Computed values

At the DFT-PBEsol level, GeO₃Sn [#148] (remark: doubtful: it includes the strain energy of another functional's geometry) shows an energy of mixing from Sn2O3 and Ge2O3 in the R-3 structure of 86.68 meV/atom.
At the r2SCANh level, ordered Sn₁.₅Ge₀.₅O₃ [#146] (remark: doubtful: it includes the strain energy of another functional's geometry) shows an energy of mixing from Sn2O3 and Ge2O3 in the R-3 structure of 46.20 meV/atom.